| Crystal | System | Theory | Remark | Initial-state O 1s core-level binding energy shift relative to the O average in the defect-free film [eV] | Defect-induced initial-state shift in the O 1s binding energy of the same atom [eV] |
|---|---|---|---|---|---|
| low-density a-InGaZnO4 (ρ = 5.24 g/cm³) | O atom (neighbours Ga at 1.82 Å (which has 3 O), Zn at 1.86 Å (3 O), In at 2.24 Å (5 O); 2.65 Å from the defect) at an O vacancy holding one H (charge +1; as H on metal; the missing O was bonded to 2 Ga and 2 Zn; nearest metals Ga at 1.8 Å, Ga at 1.9 Å, Zn at 2.6 Å, Zn at 3.3 Å and Zn at 3.6 Å) | r2SCAN | not checked against measurements; a learned potential made the glass; without the cell's charged background, about 0.2 eV higher per unit of positive charge; with the core hole its sign may differ | 0.50 | 0.43 |